Simulation summary

Within HSE06 on r2SCAN geometries, a Zn atom (bonded to 3 O at 1.82 to 2.06 Å) in underdense amorphous InGaZnO$_{4}$ of density 5.53 g/cm³ (defect-free, quenched sample 2) (remark: such values missed their lab check; a learned potential made the glass) is found to have a quadrupole coupling C_Q of ⁶⁷Zn of -53.3 MHz.
Within r2SCAN+rVV10, the band of the O-H stretch of hydrogen-bonded OH bonded to Si (the higher in wavenumber of 2 such; one mode per cell) at the reacting site after the step O-H* + Hf(MeCp)2Me(OMe) → O-Hf(MeCp)2(OMe)* + CH4 on α-cristobalite SiO2(101) with 4.9 single silanols per nm² (1.6 nm² cell) (remark: the product may have lower forms) is found to have a mean length of the stretching bonds of 0.975 Å, a Cartesian force constant between the bond's two atoms (along the bond) of 43.0 eV/Å² and a hydrogen-bond length from H to O of 1.88 Å.